DFT results

formula, case, theory, remark, result
polar orthorhombic (Pca21) HfO2 with Mg on 6.25% of the cation sites and Mo on 6.25% of the cation sites, "stress-free, one quasi-random Hf28Mg2Mo2O64 cell, uniform polarization reversal with the polar and spacer layers swapping roles", r²SCAN, not checked against measurements; another path to the same state is lower, switching barrier 41.7 meV per formula unit
polar orthorhombic HfO₂ (space group 29) with cation-site In at 6.25% and compensating O vacancies on 1.56% of the O sublattice, "Hf₃₀In₂O₆₃ SQS (one configuration), (111) film strained biaxially by 0%, collective polarization reversal, o-t-o path", r²SCAN, not checked against measurements, "switching barrier 66.5 meV per formula unit; energy of the reversed state relative to the start, with the dopants left in place -1.4 meV per formula unit; spontaneous polarization (half the charge switched along c) 48.5 μC/cm²"
polar orthorhombic (Pca21) Hf0.5Zr0.5O2 with Mg on 3.12% of the cation sites and compensating vacancies on 1.56% of the O sites, "(001) film at +3% biaxial strain, one quasi-random Zr16Hf15MgO63 cell, lowest unconstrained path found for polarization reversal in 32 formula units", r²SCAN+rVV10, not checked against measurements; the path passes a structure below both polar states; its saddle is one of uniform reversal, switching barrier 7.4 meV per formula unit
polar orthorhombic Hf₀.₇₅Zr₀.₂₅O₂ (space group 29) with cation-site Al at 6.25% and compensating O vacancies on 1.56% of the O sublattice, "unstressed, one Hf₂₃Zr₇Al₂O₆₃ SQS, uniform polarization inversion, polar → tetragonal → reversed polar", HSE06 on r²SCAN+rVV10 geometries, not checked against measurements; the tetragonal structure is distorted, switching barrier 49.7 meV per formula unit